Simulation summary

| crystal | symmetry | functional | remark | energy of mixing ΔE_mix (reference states: Mg5ZnO6 and ZnCd5O6, both in space group P31m) [meV/atom] |
|---|---|---|---|---|
| Mg2ZnCd3O6 | Cm, No. 8 | PBEsol+D3(BJ) | doubtful: it includes the strain energy of another functional's geometry | -2.445 |